{"formula": "clean Ge(001)-(2×1)", "case": "reaction Si4H10(g) → Si2H5* + Si2H5* (dissociative adsorption; the two halves go to facing atoms of two dimer rows) at whichever two nearby dimer atoms give the lowest path (bare Ge and bare Ge), 2.56 nm² simulation cell", "xc": "RPBE//r2SCAN+rVV10", "remark": "not checked against measurements", "precursor-state adsorption energy before reaction (negative = bound) [eV]": 0.61, "ΔE_rxn from the separated reactants to the product [eV]": -0.41, "energy change from the separated reactants to the product, at the best site located [eV]": -0.51}
{"formula": "α-cristobalite SiO2(101) surface with 4.9 single silanols/nm²", "case": "etch step (*O)SiCl3 + Cl2(g) → *OCl + SiCl4(g) (Cl2 breaking the last Si-O back bond; once the site has reacted with 2 HCl), lateral cell size: 1.63 nm²", "xc": "r2SCAN+rVV10", "remark": "not checked against measurements", "adsorption energy of the pre-reaction complex (negative if exothermic) [eV]": -0.31, "relative energy of the separated products (separated reactants = 0) [eV]": 1.46, "energy of reaction from infinitely separated reactants to surface-bound products prior to desorption [eV]": 1.09, "desorption energy E_des of the volatile product [eV]": 0.37}